| formula | system | method | remark | result |
|---|---|---|---|---|
| Si-O bond breaking by aqueous N(CH3)4⁺ OH⁻ etchant in the Si(CH3)(OH)2-OSiH3 cluster model of low-k carbon-doped oxide | 3 further explicit waters, etchant at 1 mol/L, its parts already together, associative path | ωB97M-V/SMD//B3LYP-D4 | this method missed its lab check; the change with temperature is unreliable | ΔG‡(80 °C, largest rise from reactants or any earlier minimum) 63.1 kJ mol⁻¹; log10 of the pseudo-first-order Eyring rate constant per bond in s⁻¹ at 80 °C and 1 mol/L preassociated etchant 3.5 |
| B–O bond scission by HCl(aq) in the B(OH)2-OSi(OH)3 cluster model of borosilicate glass | 3 further explicit waters, etchant at 1 mol/L, its parts already together, associative path | ωB97M-V/SMD//B3LYP-D4 | this method missed its lab check; the change with temperature is unreliable | ΔG‡(80 °C, largest rise from reactants or any earlier minimum) 100.9 kJ mol⁻¹; log10 of the pseudo-first-order Eyring rate constant per bond in s⁻¹ at 80 °C and 1 mol/L preassociated etchant -2.1 |
| Si–N bond cleavage by aqueous OH⁻ in the silicon nitride cluster model Si(NHSiH3)F2-NHSiH3 | 3 further explicit waters, etchant at 1 mol/L, associative path | ωB97M-V/SMD//B3LYP-D4 | this method missed its lab check; the change with temperature is unreliable; ωB97M-V's Si-N barriers are far below those from measured etch rates | ΔG‡(80 °C, largest rise from reactants or any earlier minimum) 55.5 kJ mol⁻¹; per-bond log10 TST rate (rate in s⁻¹) for 1 M etchant at T = 80 °C 4.7 |
| reaction of aqueous HF with GeH(SiH3)F-H (a cluster model of SiGe) that breaks the Ge-H bond | 3 further explicit waters, etchant at 1 mol/L, associative path | ωB97M-V/SMD//B3LYP-D4 | this method missed its lab check; the change with temperature is unreliable; ωB97M-V's barriers for Ge and SiGe are far above those from measured etch rates | ΔG‡(80 °C, largest rise from reactants or any earlier minimum) 134.8 kJ mol⁻¹; per-bond log10 TST rate (rate in s⁻¹) for 1 M etchant at T = 80 °C -7.1 |
| hydrolysis of the B-O bond in BF2-OSi(OH)3 (a borosilicate glass cluster model) by water in aqueous solution | 3 further explicit waters, in pure water, associative path | ωB97M-V/SMD//B3LYP-D4 | this method missed its lab check; the change with temperature is unreliable | ΔG‡(80 °C, largest rise from reactants or any earlier minimum) 42.8 kJ mol⁻¹; log10 of the pseudo-first-order Eyring rate constant per bond in s⁻¹ at 80 °C in pure water 6.5; ΔG‡(160 °C, largest rise from reactants or any earlier minimum) 42.0 kJ mol⁻¹; log10 of the pseudo-first-order Eyring rate constant per bond in s⁻¹ at 160 °C in pure water 7.9 |
| the aqueous cleavage of the Si-Si bond of SiH3-SiH3 (a cluster model of silicon) by HF | 3 further explicit waters, etchant at 1 mol/L, associative path | ωB97M-V/SMD//B3LYP-D4 | this method missed its lab check; the change with temperature is unreliable | ΔG‡(80 °C, largest rise from reactants or any earlier minimum) 116.7 kJ mol⁻¹; per-bond log10 TST rate (rate in s⁻¹) for 1 M etchant at T = 80 °C -4.4 |
| Sn–O bond cleavage in Sn(CH3)(OH)2-OSn(OH)2CH3 (tin-oxo photoresist cluster model) by H2SO4 in aqueous solution | 3 further explicit waters, etchant at 1 mol/L, its parts already together, a path on which the metal first binds the new group | ωB97M-V/SMD//B3LYP-D4 | this method missed its lab check; the change with temperature is unreliable; the metal has fewer neighbors than in many solids, so may react far more easily than its film; the metal may hold too few waters; ωB97M-V's barriers on metals are below measured ones; forms with a further bridge, which can be much lower, were left out | ΔG‡(80 °C, largest rise from reactants or any earlier minimum) 31.7 kJ mol⁻¹; log10 of the pseudo-first-order Eyring rate constant per bond in s⁻¹ at 80 °C and 1 mol/L preassociated etchant 8.2; ΔG‡(160 °C, largest rise from reactants or any earlier minimum) 33.4 kJ mol⁻¹; log10 of the pseudo-first-order Eyring rate constant per bond in s⁻¹ at 160 °C and 1 mol/L preassociated etchant 8.9 |
| wet-etch step in which HF in water breaks the Si-O bond of the SiO2 cluster model Si(OSiH3)2(OH)-OSiH3 | 3 further explicit waters, etchant at 1 mol/L, associative path | ωB97M-V/SMD//B3LYP-D4 | this method missed its lab check; the change with temperature is unreliable | ΔG‡(80 °C, largest rise from reactants or any earlier minimum) 70.4 kJ mol⁻¹; per-bond log10 TST rate (rate in s⁻¹) for 1 M etchant at T = 80 °C 2.5 |
| the aqueous oxidation of the Ge-Si bond of Ge(SiH3)(OH)2-SiH3 (a cluster model of SiGe) by H2O2 with H3O⁺ | 3 further explicit waters, etchant at 1 mol/L, its parts already together, multistep oxidation | ωB97M-V/SMD//B3LYP-D4 | this method missed its lab check; the change with temperature is unreliable; ωB97M-V's barriers for Ge and SiGe are far above those from measured etch rates | ΔG‡(80 °C, largest rise from reactants or any earlier minimum) 93.6 kJ mol⁻¹; log10 of the pseudo-first-order Eyring rate constant per bond in s⁻¹ at 80 °C and 1 mol/L preassociated etchant -1.0 |
| aqueous cleavage of the Si-O bond of Si(OSi(OH)3)F2-OSi(OH)3 (a cluster model of SiO2) by F⁻ | 3 further explicit waters, etchant at 1 mol/L, associative path | ωB97M-V/SMD//B3LYP-D4 | this method missed its lab check; the change with temperature is unreliable | ΔG‡(80 °C, largest rise from reactants or any earlier minimum) 49.4 kJ mol⁻¹; per-bond log10 TST rate (rate in s⁻¹) for 1 M etchant at T = 80 °C 5.6 |
| the aqueous cleavage of the Si-N bond of Si(NH2)2F-NH2 (a cluster model of silicon nitride) by water (helped by H3PO4) | 3 further explicit waters, etchant at 1 mol/L, associative path | ωB97M-V/SMD//B3LYP-D4 | this method missed its lab check; the change with temperature is unreliable; ωB97M-V's Si-N barriers are far below those from measured etch rates | Δ‡G at 80 °C (greatest increase from the reactants or any preceding local minimum, counting those off the path) 100.2 kJ mol⁻¹; per-bond log10 TST rate (rate in s⁻¹) for 1 M etchant at T = 80 °C -2.0; Δ‡G at 160 °C (greatest increase from the reactants or any preceding local minimum, counting those off the path) 101.6 kJ mol⁻¹; per-bond log10 TST rate (rate in s⁻¹) for 1 M etchant at T = 160 °C 0.7 |
| cleavage of the Ge-H bond in Ge(GeH3)F2-H (Ge cluster model) by aqueous HF2⁻ | 3 further explicit waters, etchant at 1 mol/L, associative path | ωB97M-V/SMD//B3LYP-D4 | this method missed its lab check; the change with temperature is unreliable; ωB97M-V's barriers for Ge and SiGe are far above those from measured etch rates | ΔG‡(80 °C, largest rise from reactants or any earlier minimum) 119.1 kJ mol⁻¹; per-bond log10 TST rate (rate in s⁻¹) for 1 M etchant at T = 80 °C -4.7 |
| aqueous-phase Ge–O bond scission by HF + H3O⁺ in the GeO2 model cluster Ge(OH)3-OGeH3 | 3 further explicit waters, etchant at 1 mol/L, its parts already together, associative path | ωB97M-V/SMD//B3LYP-D4 | this method missed its lab check; the change with temperature is unreliable | ΔG‡(80 °C, largest rise from reactants or any earlier minimum) 49.7 kJ mol⁻¹; log10 of the pseudo-first-order Eyring rate constant per bond in s⁻¹ at 80 °C and 1 mol/L preassociated etchant 5.5 |
| the aqueous cleavage of the Si-Si bond of Si(OH)-Si across the dimer of a nine-atom cage cut from Si(100) and capped with H (a cluster model of silicon) by HF2⁻ | 3 further explicit waters, etchant at 1 mol/L, associative path | ωB97M-V/SMD//B3LYP-D4 | this method missed its lab check; the change with temperature is unreliable | ΔG‡(80 °C, largest rise from reactants or any earlier minimum) 61.2 kJ mol⁻¹; per-bond log10 TST rate (rate in s⁻¹) for 1 M etchant at T = 80 °C 3.8 |
| reaction in which aqueous peracetic acid oxidizes the silicon–hydrogen bond of the Si(GeH3)2F-H cluster model for SiGe | 3 further explicit waters, etchant at 1 mol/L, multistep oxidation | ωB97M-V/SMD//B3LYP-D4 | this method missed its lab check; the change with temperature is unreliable | ΔG‡(80 °C, largest rise from reactants or any earlier minimum) 102.4 kJ mol⁻¹; per-bond log10 TST rate (rate in s⁻¹) for 1 M etchant at T = 80 °C -2.3 |
| the aqueous cleavage of the Si-O bond of SiF3-OGe(OH)3 (a cluster model of SiGe's oxide) by acid hydrolysis with H3O⁺ | 3 further explicit waters, etchant at 1 mol/L, associative path | ωB97M-V/SMD//B3LYP-D4 | this method missed its lab check; the change with temperature is unreliable; probably too high, as the hydronium must stay beside the bond | ΔG‡(80 °C, largest rise from reactants or any earlier minimum) 70.7 kJ mol⁻¹; per-bond log10 TST rate (rate in s⁻¹) for 1 M etchant at T = 80 °C 2.4; ΔG‡(160 °C, largest rise from reactants or any earlier minimum) 89.2 kJ mol⁻¹; per-bond log10 TST rate (rate in s⁻¹) for 1 M etchant at T = 160 °C 2.2 |
| aqueous-phase reaction of water with SiH2(OSiH3)–OSiH3 (hydrogen silsesquioxane cluster model) that breaks the Si–O bond | 3 further explicit waters, in pure water, associative path | ωB97M-V/SMD//B3LYP-D4 | this method missed its lab check; the change with temperature is unreliable | ΔG‡(80 °C, largest rise from reactants or any earlier minimum) 85.7 kJ mol⁻¹; log10 of the pseudo-first-order Eyring rate constant per bond in s⁻¹ at 80 °C in pure water 0.2; ΔG‡(160 °C, largest rise from reactants or any earlier minimum) 99.8 kJ mol⁻¹; log10 of the pseudo-first-order Eyring rate constant per bond in s⁻¹ at 160 °C in pure water 0.9 |
| the aqueous cleavage of the Ge-S bond of Ge(OH)3-SGeH3 (a cluster model of sulfur-passivated germanium) by HCl | 3 further explicit waters, etchant at 1 mol/L, its parts already together, associative path | ωB97M-V/SMD//B3LYP-D4 | this method missed its lab check; the change with temperature is unreliable | ΔG‡(80 °C, largest rise from reactants or any earlier minimum) 84.4 kJ mol⁻¹; log10 of the pseudo-first-order Eyring rate constant per bond in s⁻¹ at 80 °C and 1 mol/L preassociated etchant 0.4 |
| H3O⁺-mediated Sn–O bond hydrolysis in Sn(OH)3–OSn(OH)3 (SnO2 cluster model) in aqueous solution | no further explicit waters, etchant at 1 mol/L, hydrolysis | ωB97M-V/SMD//B3LYP-D4 | this method missed its lab check; the change with temperature is unreliable; the metal has fewer neighbors than in many solids, so may react far more easily than its film; the metal may hold too few waters; with so few waters the separated reactants lie too high, so the etchant seems too reactive; ωB97M-V's barriers on metals are below measured ones; forms with a further bridge, which can be much lower, were left out | ΔG‡(80 °C, largest rise from reactants or any earlier minimum) 51.5 kJ mol⁻¹; per-bond log10 TST rate (rate in s⁻¹) for 1 M etchant at T = 80 °C 5.2; ΔG‡(160 °C, largest rise from reactants or any earlier minimum) 52.9 kJ mol⁻¹; per-bond log10 TST rate (rate in s⁻¹) for 1 M etchant at T = 160 °C 6.6 |
| the aqueous cleavage of the Si-Sn bond of SiH2(OH)-SnH3 (a cluster model of SiGeSn) by OH⁻ | 3 further explicit waters, etchant at 1 mol/L, associative path | ωB97M-V/SMD//B3LYP-D4 | this method missed its lab check; the change with temperature is unreliable | ΔG‡(80 °C, largest rise from reactants or any earlier minimum) 55.0 kJ mol⁻¹; per-bond log10 TST rate (rate in s⁻¹) for 1 M etchant at T = 80 °C 4.7 |
| Si-O bond breaking by H3PO4 in the water-solvated Si(CH3)2(OH)-OH cluster model of a low-permittivity organosilicate | 3 further explicit waters, etchant at 1 mol/L, direct path with no adduct | ωB97M-V/SMD//B3LYP-D4 | this method missed its lab check; the change with temperature is unreliable | ΔG‡(80 °C, largest rise from reactants or any earlier minimum) 101.4 kJ mol⁻¹; per-bond log10 TST rate (rate in s⁻¹) for 1 M etchant at T = 80 °C -2.1; ΔG‡(160 °C, largest rise from reactants or any earlier minimum) 117.9 kJ mol⁻¹; per-bond log10 TST rate (rate in s⁻¹) for 1 M etchant at T = 160 °C -1.3 |
| the aqueous cleavage of the Si-N bond of Si(NH2)3-NH2 (a cluster model of silicon nitride) by NH2OH (by its O) | 3 further explicit waters, etchant at 1 mol/L, associative path | ωB97M-V/SMD//B3LYP-D4 | this method missed its lab check; the change with temperature is unreliable; ωB97M-V's Si-N barriers are far below those from measured etch rates | ΔG‡(80 °C, largest rise from reactants or any earlier minimum) 73.2 kJ mol⁻¹; per-bond log10 TST rate (rate in s⁻¹) for 1 M etchant at T = 80 °C 2.0 |
| aqueous Si(SiH3)2(OH)-SiH3 + H2O reaction assisted by NH3 (Si–Si cleavage in a cluster model of silicon) | 3 further explicit waters, etchant at 1 mol/L, associative path | ωB97M-V/SMD//B3LYP-D4 | this method missed its lab check; the change with temperature is unreliable; rough, as its top isn't a saddle | ΔG‡(80 °C, largest rise from reactants or any earlier minimum) 83.5 kJ mol⁻¹; per-bond log10 TST rate (rate in s⁻¹) for 1 M etchant at T = 80 °C 0.5 |
| oxidative attack of aqueous H2O2, together with HF, on the Ge–Si bond of the SiGe model cluster Ge(SiH3)(OH)2-SiH3 | 3 further explicit waters, etchant at 1 mol/L, its parts already together, multistep oxidation | ωB97M-V/SMD//B3LYP-D4 | this method missed its lab check; the change with temperature is unreliable; ωB97M-V's barriers for Ge and SiGe are far above those from measured etch rates | ΔG‡(80 °C, largest rise from reactants or any earlier minimum) 71.1 kJ mol⁻¹; log10 of the pseudo-first-order Eyring rate constant per bond in s⁻¹ at 80 °C and 1 mol/L preassociated etchant 2.3 |